{"compound": "WCr4", "space_group": "I4/m", "method": "DFT-r2SCAN", "elastic constant (C16) [GPa]": -28.5}
{"compound": "HfPdAs2", "space_group": "P4/nmm", "method": "DFT-r2SCAN", "volume [Å³ per atom]": 17.3}